DFT results

Crystal  Method  Remark  Result
amorphous Al34.7Zr7.6O38.7N19  r2SCAN with HSE06's shift  a learned potential made the glass  calculated Tauc optical gap 4.10 eV; refractive index at 633 nm 1.970
amorphous germanium-antimony-tellurium (32 at.% Ge, 20 at.% Sb and 48 at.% Te)  r2SCAN with HSE06's shift  a learned potential made the glass; this method failed a lab check: Tauc gap, between like materials  calculated Tauc optical gap 0.454 eV